Computed values

Compound & Symmetry & Case & Theory & Remark & net magnetization [μB per atom] \\
\hline
MnFe$_{6}$Ni & Pmm2 & - & DFT (r2SCAN) & - & 2.57 \\
MoNi$_{7}$ & Fm-3m & - & TM & - & 0.24 \\
VGaF$_{3}$ & Pm-3m & - & DFT (LDA) & - & 0.00 \\
Fe$_{6}$ZnGe & P4/mmm & - & DFT (PBEsol) & - & 1.72 \\
MnSe & P6$_{3}$/mmc & moments aligned in the same direction & mBEEF & doubtful: it relaxed to a cell whose proportions differ from the given one's by over 8% & 2.50 \\
CoCu & Pmma & at a pressure of 20 GPa & r2SCAN-L & - & 0.82 \\
Hf$_{2}$Ir$_{2}$Co$_{2}$ZnIn & P-4m2 & - & MS0 & - & 0.17 \\
Ru$_{3}$CoCu$_{6}$Al$_{2}$ & Cm & +3% uniaxial deformation along [010] & hybrid DFT (HSE06) & - & 0.32 \\
Zn$_{3}$GaFeO$_{6}$ & R3m & - & DFT (LDA) & - & 0.22 \\
Pd6NiBi & P4/mmm & -2% uniaxial strain along [001] & MS-B86bl & - & 0.23 \\
NiVO$_{4}$ & Imma & (001) plane strained biaxially by -1.2% & DFT (r2SCAN) & - & 0.17 \\
U3Si2C2 & I4/mmm & - & hybrid DFT (HSE06) & doubtful: it relaxed to a cell whose proportions differ from the given one's by over 8% & 0.87 \\